Computed values

monoclinic ordered Ge$_{2.5}$Sn$_{0.5}$N$_{4}$ (Pm, No. 6) by rev-vdW-DF2 => electron effective mass 0.21 m_e
tetragonal Co$_{4}$Hf$_{4}$Si$_{7}$ (I4/mmm, No. 139) by PBE => density of states within about 0.4 eV of the Fermi level 0.465 states/eV per atom